Simulation summary

Compound, Space group, Method, Result
mercury zinc sulfide HgZn3S4, Cm, HSE06@PBE, calculated energy band gap 2.3 eV
copper lead oxide Cu2PbO2, C2/c, r²SCAN, conduction-band effective mass 0.41 m_0